gaseous MoMeF4⁺, singlet, cation of: tetrafluoro(methyl)molybdenum / ωB97X-D3(BJ) (remark: a ground state's spin is unsure) / maximum F-Mo-F angle 164 degrees
gaseous MoMeF3⁻, quartet, anion of: trifluoro(methyl)molybdenum / ωB97X-D3(BJ) / maximum F-Mo-F angle 133 degrees
gaseous MoF4Cl⁻, triplet, anion of: chlorotetrafluoromolybdenum / ωB97X-D3(BJ) / maximum F-Mo-F angle 120 degrees